Computed values

a mean-field microkinetic model on rev-vdW-DF2 (worse than guessing on published processes) gives thermal ALD of Ru on Ru(0001) from Ru(EtCp)(dmpd), then H2O (doses: 10 Pa for 2 s then 100 Pa for 10 s, with 5 s purges, dmpd: 2,4-dimethylpentadienyl) (remark: this model missed its lab check; the model has no sink for the precursor's carbon, so any that stays limits growth; self-limited growth) a net Ru growth per cycle at 400 °C of 1.6 atoms/nm².